1. wurtzite AlN with 16.7% Be and 16.7% Ti on the cation sublattice, fully relaxed Al$_{32}$Be$_8$Ti$_8$N$_{48}$ supercell, one special quasi-random structure: HSE (remark: this method missed its lab check) computed band gap (counting any defect levels) 3.1 eV
2. the 180° domain wall on (10-10) in wurtzite SiC, the zigzag inversion boundary IDB*, at +4% biaxial strain across the polar axis: HSE06 on r2SCAN+rVV10 geometries (remark: not checked against measurements; small changes of the gap are unreliable) computed band gap (of a single domain, on the supercell's k-mesh) 3.1 eV, computed band gap (with the walls, on the supercell's k-mesh) 3.0 eV, valence band edge relative to a single domain's 0.09 eV, conduction band edge relative to a single domain's -0.02 eV
3. Sc/Mo co-substituted anatase TiO$_2$ with 2 Sc and 1 Mo on the Ti sublattice per 16 f.u., stress-free P$\bar{4}$m2 cell, most stable atomic arrangement found: DD-PBE0 on r2SCAN+rVV10 geometries (remark: not checked against measurements) computed band gap 3.5 eV
4. P21/c ZrO$_2$ with 12.5% of the cations replaced by Ga, charge-balanced by O vacancies at 3.12% site concentration, ε$_{xx}$ = ε$_{yy}$ = -2% referred to the polar phase's (111) plane, this phase's own lowest-energy orientation, one SQS realization, Zr$_{28}$Ga$_4$O$_{62}$: HSE06 on r2SCAN+rVV10 geometries (remark: not checked against measurements; the monoclinic phase is strongly distorted) computed band gap (counting any defect levels) 5.2 eV
5. monoclinic (P21/c) ZrO2 with Sr on 3.12% of the cation sites and compensating vacancies on 1.56% of the O sites, clamped to the polar phase's (001) plane at -2% biaxial strain, in its own lowest orientation, one quasi-random Zr31SrO63 cell: HSE06 on r2SCAN+rVV10 geometries (remark: not checked against measurements) computed band gap (counting any defect levels) 5.3 eV
6. vacancy-compensated Er-doped Pca2₁ HfO$_2$, Er on 12.5% of cation sites and vacancies on 3.12% of O sites, fully relaxed Hf$_{28}$Er$_4$O$_{62}$ supercell, one special quasi-random structure: HSE06 on r2SCAN+rVV10 geometries (remark: not checked against measurements; 4f levels left out) computed band gap (counting any defect levels) 5.4 eV
7. vacancy-compensated Cr-doped Pca2₁ Hf$_{0.5}$Zr$_{0.5}$O$_2$, Cr on 6.25% of cation sites and vacancies on 1.56% of O sites, zero stress, single Hf$_{15}$Zr$_{15}$Cr$_2$O$_{63}$ SQS cell, homogeneous polarization switching with polar and spacer layers interchanged: HSE06 on r2SCAN+rVV10 geometries (remark: the band's highest image may be no saddle; another path to the same state is lower) computed band gap (at the transition state) 3.6 eV
8. Hf$_{0.25}$Zr$_{0.75}$O$_2$ (T phase, P42/nmc symmetry), fully relaxed Zr$_{24}$Hf$_8$O$_{64}$ supercell, one special quasi-random structure: HSE06 on r2SCAN+rVV10 geometries computed band gap 5.8 eV
9. ZrO$_2$ (T phase, P42/nmc symmetry), coherent with the (111) plane of the polar phase at -3% biaxial strain, in its own most stable orientation: HSE06 on r2SCAN+rVV10 geometries (remark: not checked against measurements; the tetragonal cell is distorted, and is tetragonal only on average) computed band gap 5.9 eV
10. t-phase (P42/nmc) HfO$_2$ with Y dopants on 6.25% of cation sites and both compensating (1.56%) and uncompensated (3.12%) vacancies on the O sublattice, fully relaxed Hf$_{30}$Y$_2$O$_{61}$ supercell, one special quasi-random structure: r2SCAN+rVV10 (remark: not checked against measurements) computed band gap (counting any defect levels) 1.3 eV
11. beryllium-doped anatase TiO$_2$ (16 f.u. cell, 1 Ti → Be, 1 additional Be inserted interstitially), space group P1, fully optimized lattice, most stable atomic arrangement found: DD-PBE0 on r2SCAN+rVV10 geometries (remark: not checked against measurements) computed band gap 3.7 eV
12. silicon-doped HfO$_2$ in the polar Pca2_1 phase, Si on 6.25% of cation sites, biaxially strained (-3%) (001) film, single Hf$_{30}$Si$_2$O$_{64}$ SQS, coherent polarization reversal, O-crossing path through Pbcm (cation planes traversed): HSE06 on r2SCAN+rVV10 geometries computed band gap (at the transition state) 5.7 eV
13. germanium-doped Hf$_{0.5}$Zr$_{0.5}$O$_2$ in the polar Pca2_1 phase, Ge on 6.25% of cation sites, (001) epitaxial film, -3% biaxial strain, alloy modeled by one Hf$_{15}$Zr$_{15}$Ge$_2$O$_{64}$ SQS: HSE06 on r2SCAN+rVV10 geometries (remark: not checked against measurements) computed band gap (counting any defect levels) 5.4 eV
14. Al/F co-substituted rutile TiO$_2$ (1 Ti-site Al and 1 O-site F per 8 f.u.), IrO$_2$-clamped (110) epitaxial film, most stable arrangement identified, space group Cm: r2SCAN+rVV10 (remark: not checked against measurements) computed band gap 2.6 eV
15. Ruddlesden-Popper Sr5Ti4O13, (001) film at -1% biaxial strain, space group Ccce: DD-PBE0 on r2SCAN+rVV10 geometries (remark: not checked against measurements) computed band gap 3.5 eV
16. Si,C-codoped wurtzite AlN with 8.33% of the cation sites occupied by Si and 8.33% of the anion sites by C, fully relaxed Al$_{44}$Si$_4$C$_4$N$_{44}$ supercell, one special quasi-random structure: HSE (remark: this method missed its lab check) computed band gap (counting any defect levels) 4.9 eV
17. perovskite-structured LaAlO$_3$, (001)-oriented film under +2% biaxial strain, space group Imma: DD-PBE0 on r2SCAN+rVV10 geometries (remark: not checked against measurements) computed band gap 5.3 eV
18. orthorhombic Pca2₁ HfO$_2$, (001) thin film under +2% biaxial strain: LDA (remark: not checked against measurements) computed band gap 4.4 eV
19. antipolar o-Hf$_{0.5}$Zr$_{0.5}$O$_2$ (Pbca) with 6.25% Gd cation substitution compensated by 1.56% vacancies on the O sublattice, ε$_{xx}$ = ε$_{yy}$ = -2% referred to the polar phase's (111) plane, this phase's own lowest-energy orientation, one SQS realization, Hf$_{15}$Zr$_{15}$Gd$_2$O$_{63}$: GGA-PBEsol (remark: not checked against measurements; 4f levels left out) computed band gap (counting any defect levels) 3.4 eV
20. carbon-doped ZrO$_2$ in the polar Pca2_1 phase, C on 6.25% of cation sites, fully relaxed Zr$_{30}$C$_2$O$_{64}$ supercell, one special quasi-random structure: HSE06 on r2SCAN+rVV10 geometries (remark: not checked against measurements) computed band gap (counting any defect levels) 5.3 eV
21. Ca-alloyed BaTiO$_3$ perovskite with 4 Ca on the Ba sublattice per 8 formula units, one quasi-random cell, stress-free, space group Pmm2: DD-PBE0 on r2SCAN+rVV10 geometries (remark: not checked against measurements) computed band gap 3.5 eV
22. polar orthorhombic (Pca21) HfO2 with Sc on 6.25% of the cation sites and compensating vacancies on 1.56% of the O sites, (111) film at 0% biaxial strain, one quasi-random Hf30Sc2O63 cell: r²SCAN (remark: not checked against measurements) computed band gap (counting any defect levels) 4.0 eV
23. vacancy-compensated Er-doped Pca2₁ Hf$_{0.5}$Zr$_{0.5}$O$_2$, Er on 6.25% of cation sites and vacancies on 1.56% of O sites, fully relaxed Hf$_{15}$Zr$_{15}$Er$_2$O$_{63}$ supercell, one special quasi-random structure: HSE06 on r2SCAN+rVV10 geometries (remark: not checked against measurements; 4f levels left out) computed band gap (counting any defect levels) 4.9 eV
24. wurtzite AlN with 16.7% Zn and 16.7% Si on the cation sublattice, (0001) epitaxial film, 0% biaxial strain, alloy modeled by one Al$_{32}$Zn$_8$Si$_8$N$_{48}$ SQS: HSE06 on r2SCAN+rVV10 geometries (remark: this method missed its lab check) computed band gap (counting any defect levels) 4.0 eV